Rb₇Na₄AgCe₄F₂₄ [P1] by r2SCAN+U → volume 18.3 Å³/atom
CdSc₂Se₄ [Fd3̄m] by r2SCAN+rVV10 → bulk modulus 67 GPa
La₅Ru₁₉Sb₁₂ [P6̄2m] by r2SCAN → shear modulus 50 GPa, Young's modulus 135 GPa
As4Se3 [Pnma] by evGW0 from r2SCAN → least direct gap by evGW0 2.60 eV